Computed values

RPBE predicts that MgO in Fm-3m, No. 225 (stretched along [110], otherwise unconstrained) (remark: past the first instability in r2SCAN) has a σ_true at 32.5% tensile strain of 26.0 GPa. harmonic transition-state theory on r2SCAN+rVV10//rev-vdW-DF2 gives the reaction Ru(Me-amd)2* → Ru(Me-amd)* + Me-amd* on Ru(10-11) (Me-amd: N,N'-dimethylacetamidinate) (remark: the same calculation in rev-vdW-DF2 missed its lab check on barriers; a much lower path may exist; DFT didn't follow the whole path) a 200 °C forward rate constant, log10(k/s⁻¹) of -2.8, a 300 °C forward rate constant, log10(k/s⁻¹) of 0.3, a 400 °C forward rate constant, log10(k/s⁻¹) of 2.5 and a log10 of the backward rate constant in site⁻¹ s⁻¹ at 300 °C and unit coverages of -1.3. r2SCAN+rVV10 with PBEsol's Born charges and ε∞ gives BaZrO₃ crystallized in a perovskite lattice (pseudomorphic (001) layer, in-plane strain ε_xx = ε_yy = -3%, I4/mcm, pseudocubic axes b ≥ a, one domain, constant-strain conditions at 0 K) (remark: not checked against measurements) a relative permittivity normal to the film between −1 and +1 MV/cm of 66.9, a through-thickness polarization induced by a 1 MV/cm field of 5.84 μC/cm2 and a dielectric energy storage density under a field of 1 MV/cm perpendicular to the film of 2.86 J/cm³. LAK ΔSCF on r2SCAN geometries gives a Hf atom (bonded to 6 O at 1.99 to 2.11 Å; 2.9 Å into the monoclinic HfO2(010) from the electrode's outer plane) in a stack of W(110)/m-HfO₂(010)/W(110) (+5.6 O/nm²) (remark: atoms' shifts narrowly missed their lab check; one small model of the interface; a final state screened by an electron from the metal, up to 1 eV under the poorly screened one; the oxide's binding energies are probably too high) a Hf 4f BE shift vs. HfF₄(g) (solid from E_F, gas from E_vac) of -8.29 eV.